DFT results

Calculations on rhombohedral barium chromate(V) (Ba3Cr2O8) (R-3m, No. 166) with r²SCAN yield an enthalpy of formation of -2.73 eV/atom.
Calculations on T′-neodymium cuprate (I4/mmm, No. 139) with revPBE+D3 yield a cell length a of 3.959 angstrom and a lattice constant c of 12.222 angstrom. Experimentally, it has a = 3.94, c = 12.15 Å (tetragonal).
Calculations on trigonal tellurium (P3121, No. 152) with HSE06 yield a cell length a of 4.616 angstrom and a lattice constant c of 5.818 angstrom. In experiments on it, a = 4.45, c = 5.88 Å (A8).
Calculations on monoclinic sodium triborate (NaB3O5) (P21/c, No. 14) with revPBE+D3 yield an enthalpy of formation of -2.31 eV/atom. Measurements on it find a formation enthalpy of -2299.1 kJ/mol (monoclinic, 298 K).